Computed values

Q: What does r2SCAN+rVV10 give for the reaction [C3H4F3S]* + HfCl4 → Cl* + [C3H4F3S]HfCl3 at a full inhibitor layer of CF3C2H4SH (bound by CF3C2H4SH + OH* → C3H4SF3* + H2O; 3.3 per nm²) on amorphous HfO₂ surface bearing 6.7 OH groups per nm² (A = 1.19 nm² per cell) (remark: not checked against measurements; in the adsorbed product the ligand only bridges to the surface; one patch of a glass that a learned potential made)?
A: The reaction energy (from the separated reactants to the adsorbed products) is -1.11 eV.